First-principles data

| Crystal | System | Theory | Remark | Adsorption energy relative to that on the clean surface (positive = destabilized) [eV] |
|---|---|---|---|---|
| SiH<sub>3</sub> on Co/Si-terminated CoSi(100) with 0.6 iPr-dad nm⁻² preadsorbed | 1.56 nm² cell, iPr-dad: 1,4-diisopropyl-1,4-diazabutadiene | r2SCAN+rVV10//rev-vdW-DF2 | the same calculation in rev-vdW-DF2 missed its lab check on clean surfaces; the energy of spin polarization is rev-vdW-DF2's; the slab's lower magnetic state isn't used; the clean surface's cell may differ in width | -0.18 |
| MoO2(acac)2 adsorbed on Mo(321) precovered with 1.2 acac per nm² | 1.67 nm² cell, acac: acetylacetonate | RPBE//rev-vdW-DF2 | the same calculation in rev-vdW-DF2 missed its lab check on clean surfaces; an adsorbed state may be short-lived | 1.30 |
| H2O adsorbed on Ir(111) precovered with 7.8 CO per nm² | 1.03 nm² cell | RPBE//rev-vdW-DF2 | the same calculation in rev-vdW-DF2 missed its lab check on clean surfaces; it binds differently on the clean surface | 0.45 |
| SiH<sub>4</sub> adsorbate on the NiSi(111) slab with mixed Ni–Si termination and a pre-existing adlayer of 1.7 CH<sub>2</sub>CHCH<sub>2</sub> units per nm² | slab cell with a surface area of 1.16 nm² | r2SCAN+rVV10//rev-vdW-DF2 | the same calculation in rev-vdW-DF2 missed its lab check on clean surfaces; it may split as it lands; it binds differently on the clean surface | -0.14 |
| SiH3 adsorbed on Si-terminated MnP-type RhSi(011) (axes b < a < c) precovered with 15.2 Si per nm² | 1.58 nm² cell | rev-vdW-DF2 | this method missed its lab check on clean surfaces; an adsorbed state may be short-lived | 0.40 |
| Rh(Me-amd)(CO)2 adsorbed on Rh(111) precovered with 5.7 NH per nm² | 1.57 nm² cell, Me-amd: N,N'-dimethylacetamidinate | r2SCAN+rVV10//rev-vdW-DF2 | the same calculation in rev-vdW-DF2 missed its lab check on clean surfaces; a ligand is bound by another atom than usual; the slab's lower magnetic state isn't used | 1.37 |
| Si<sub>3</sub>H<sub>8</sub> adsorbed on silicon-terminated IrSi(011) (lattice axes b < a < c) with a precoverage of 7.6 Cl per nm² | slab cell with a surface area of 1.57 nm² | r2SCAN+rVV10//rev-vdW-DF2 | the same calculation in rev-vdW-DF2 missed its lab check on clean surfaces; an adsorbed state may be short-lived; it may split as it lands; it binds differently on the clean surface | 0.35 |
| SiH<sub>3</sub>Cl on Ru/Si-terminated CsCl-type RuSi(110) precovered with 14.4 Si atoms per square nanometre | slab cell with a surface area of 0.97 nm² | optB88-vdW//rev-vdW-DF2 | the same calculation in rev-vdW-DF2 missed its lab check on clean surfaces; an adsorbed state may be short-lived; it may split as it lands; it binds differently on the clean surface | 1.11 |
| CH<sub>3</sub>CH<sub>2</sub>O/Ru(0001) precovered with hfac at a density of 1.3 nm⁻² | 1.59 nm² cell, hfac: hexafluoroacetylacetonate | rev-vdW-DF2 | this method missed its lab check on clean surfaces; the clean surface's cell may differ in width | -0.22 |
| dmap adsorbed on Al/Ni-terminated NiAl(110) precovered with 2.4 dmap per nm² | 1.64 nm² cell, dmap: 1-dimethylamino-2-propoxide | r2SCAN+rVV10//rev-vdW-DF2 | the same calculation in rev-vdW-DF2 missed its lab check on clean surfaces; the layer rearranges into a higher form than its reference, and a lower one may exist; the layer has a lower arrangement that the search missed; the clean surface's cell may differ in width | 1.31 |
| Ti(N(CH3)2)3Cp adsorbed on Si-terminated C54-TiSi2(111) precovered with 17.6 Ti per nm² | slab cell with a surface area of 1.82 nm² | rev-vdW-DF2 | this method missed its lab check on clean surfaces; it binds differently on the clean surface | -2.38 |
| Al(CH3)2Cl adsorbed on Al-terminated RuAl(100) precovered with 1.9 chd per nm² | 1.61 nm² cell, chd: 1,3-cyclohexadiene | rev-vdW-DF2 | this method missed its lab check on clean surfaces; the clean surface's cell may differ in width | -0.05 |